Calculated properties

When RuIr3 (Pm-3m) is calculated with PBEsol, the volume is 13.9 Å³/atom.